Simulation summary

Compound  Space group  Method  Remark  Result
FLa8P3Se4  R-3m  r²SCAN+rVV10  -  density of electronic states at ε_F 0.48 per eV per atom
Ca2Ni4InSb3 (calcium nickel indium antimonide)  P-4m2  r²SCAN  -  distance between the nearest nickel and antimony atoms 2.48 Å; distance between the nearest nickel and indium atoms 2.57 Å; distance between the nearest calcium and antimony atoms 3.28 Å
C13H16ClN5O3PtS  P-1  r²SCAN+rVV10  -  EFG tensor eigenvalue V_zz for S 19.4 ×10²¹ V/m²; EFG asymmetry parameter η at the S site 0.88; abs(C_Q) for S 32.5 MHz; position of the highest-frequency peak in the sulfur NQR spectrum 18.2 MHz; EFG tensor eigenvalue V_zz for Cl 18.0 ×10²¹ V/m²; EFG asymmetry parameter η at the Cl site 0.29
Ca2BiAlO6  P21/c  r²SCAN  -  E_f -2.51 eV atom⁻¹
K3O7Si2V  Cmcm  r²SCAN+U  -  hole eff. mass (a direction) 4.7 mₑ; hole effective mass along b 14 mₑ; effective hole mass along the crystallographic c axis 24 mₑ
YNi4In intermetallic  F-43m  r²SCAN  metallic, and in good metals electrons carry most of the heat  electronic part of the thermal conductivity at 300 K derived from the electrical resistivity via the W–F law 29 W/mK; K/G 2.53; longitudinal sound velocity 5.14 km/s; transverse acoustic velocity 2.61 km/s; mean sound speed 2.93 km/s; Debye temperature 360 K; minimum lattice thermal conductivity κ_min 0.98 W/mK
Hf2Fe3Sn  P63/mmc  r²SCAN  -  volume per atom 16.0 Å³ per atom
Rb6CdBr8 (rubidium cadmium bromide)  Fm-3m  r²SCAN+rVV10  -  distance between the nearest cadmium and bromine atoms 2.82 Å; distance between the nearest rubidium and bromine atoms 3.38 Å